Computed values

crystal & symmetry & system & expt. & functional & remark & result \\
\hline
intermetallic FePt₅Ni₆ & #71 & - & - & PET-OMat-S (machine-learned potential) & - & heat of formation -0.12 eV per atom \\
Ga₃AlSb₄ (gallium aluminum antimonide) & #23 & point defect Mg_Ga (site 2 of 2), 1 in 9 & - & PBEsol & - & electronic density of states near the Fermi level (within about 0.4 eV) 0.385 states/eV per atom \\
intermetallic Sr₄AuZn₃ & #25 & - & - & HSE06 & - & electronic density of states near the Fermi level (within about 0.4 eV) 0.665 states/eV per atom \\
CsAgCl2 & P4/nmm & neutral Cu interstitial, 32-atom cell, from the pure elements & - & LDA & doubtful: it includes the strain energy of another functional's geometry & E_form 2.57 eV \\
Ag4SiGeTe6 & Cm & - & - & PET-OMat-S (machine-learned potential) & - & shear sound speed (polycrystalline) 1.476 km/s; Debye temperature Θ_D from the average sound velocity 156.1 K \\
U3WN8 & Pm-3m & - & - & PBEsol & - & incompressibility 286 GPa \\
Heusler ZrCo₂Al & - & - & saturation moment per atom = 0.15 μB (L2_1) & r2SCAN & - & magnetization M 0.25 μB/atom \\
intermetallic Ir₅Rh₂Co₇ & #156 & point defect Pt_Co (site 6 of 7), 14.3% Pt & - & r2SCAN & - & unit-cell edge length a 2.677 Å; unit-cell parameter c 29.58 Å; average distance from the dopant site to its 12 nearest neighbors 2.704 Å; relative change in volume per atom 2.521 % \\
Zr₂NiAsP (112̄0) surface & #194 & 3.8 Å film & - & PBEsol & - & work function 4.18 eV \\
SrYCr2O8 & I-4m2 & neutral Cr vacancy (site 1 of 2), 36-atom cell & - & HSE12s & - & total magnetic moment per cell 3 μ_B; maximum local spin moment 0.865 μ_B \\
KO₂Cl & #63 & point defect Se_Cl, 1 in 8 & - & r2SCAN & doubtful: the result may have an error that comes from the set-up or the analysis & maximum local spin moment 0.182 μ_B \\
MgLa₂HfO₆ (magnesium lanthanum hafnium oxide) & #148 & (112̄0) surface, 11.4 Å film & - & vdW-DF-C09 & - & EA 1.84 eV \\
intermetallic MoRh₂Al & #123 & point defect V_Mo⁰, 32-atom cell & - & HSE06 & - & electronic density of states near the Fermi level (within about 0.4 eV) 0.378 states/eV per atom \\
Mn₆BGe₂ & #157 & point defect V_Ge⁰, 27-atom cell, from the pure elements & - & PBEsol & doubtful & E_form 1.98 eV \\
intermetallic MgWRh₆ & #123 & point defect Cᵢ⁰, 32-atom cell, from the pure elements & - & LDA & doubtful: it includes the strain energy of another functional's geometry & E_form -0.74 eV \\
intermetallic Rh₈Cu (100) surface & #139 & 8.0 Å film & - & BLYP & - & calculated bandgap 0.00 eV \\
Ga2O3 & Pbcn & (010) surface, 7.5 Å film & bulk Ga2O3 (β, C2/m): smallest direct gap = 4.9 eV (ARPES) & HSEsol & - & calculated smallest direct gap 2.587 eV \\
HfZr₇N₈ (hafnium zirconium nitride) & #12 & point defect F_N (site 4 of 4), 1 in 24 & - & r2SCAN+SOC & - & electronic density of states near the Fermi level (within about 0.4 eV) 0.329 states/eV per atom \\
NbNi2Al5 & I4/mmm & (100) surface, 9.8 Å film & - & EV93 & doubtful & electronic density of states near the Fermi level (within about 0.2 eV) 0.349 states/eV per atom \\
AuCu₂AlS₄ (gold copper aluminum sulfide) & #121 & point defect S_Au⁰, 32-atom cell & - & PBEsol+DMFT & - & largest lasting magnetic moment of any d shell in the paramagnetic regime 0.019 μ_B; highest instantaneous on-site magnetic moment of the d electrons 0.380 μ_B \\
HPN₂ (100) surface & #19 & 9.3 Å film & - & HSE06 & - & calculated bandgap 3.43 eV \\
GaB₂P₃ (100) surface & #44 & 5.1 Å film & - & HSE06 & - & IP 6.09 eV \\
intermetallic MnFe₂Ni (100) surface & #139 & 3.5 Å film & - & HSE06 & - & calculated bandgap 0.00 eV \\
NiTeS & P3m1 & sheet, 2 layers & - & r2SCAN+D3(BJ) & doubtful & work function 4.44 eV \\
Sr₄Ni₄Sn₇Si (strontium nickel tin silicide) & #8 & - & - & PBEsol & - & electronic density of states near the Fermi level (within about 0.4 eV) 0.496 states/eV per atom; ΔE_mix vs. Cmcm SrNiSi₂ and Cmcm SrNiSn₂ 18.07 meV atom⁻¹ \\
Pd₁₃Si₂ (palladium silicide) & #2 & (100) surface, 9.7 Å film & - & vdW-DF2 & doubtful: it includes the strain energy of another functional's geometry & surface energy per unit area 1.05 J/m^2 \\
MgCdZnSe₃ (magnesium cadmium zinc selenide) & #44 & - & - & HSE06 & - & calculated bandgap 2.38 eV \\
intermetallic CaMgCu & #57 & point defect Mg_Ca⁰, 24-atom cell & - & PBEsol & - & electronic density of states near the Fermi level (within about 0.4 eV) 0.496 states/eV per atom \\
intermetallic LaTa₂Ir₂ & #139 & point defect Ni_Ir, 10% Ni & - & BLYP & - & electronic density of states near the Fermi level (within about 0.4 eV) 0.694 states/eV per atom \\
CaPdAgSi₂ (calcium palladium silver silicide) & - & (100)-cut slab, about 10 Å thick, with Cd for the outermost Ag & - & HSE06 & - & electronic density of states near the Fermi level (within about 0.2 eV) 0.354 states/eV per atom \\
CsCo2S2 & I4/mmm & (100) surface, 5.6 Å film & - & PBEsol & - & electronic density of states near the Fermi level (within about 0.2 eV) 0.671 states/eV per atom; maximum local spin moment 0.002 μ_B \\
Zr₆AlC₄ (zirconium aluminum carbide) & #11 & point defect V_C⁰ (site 1 of 2), 44-atom cell, from the pure elements & - & MACE-MPA-0 (machine-learned potential) & - & E_form 1.93 eV \\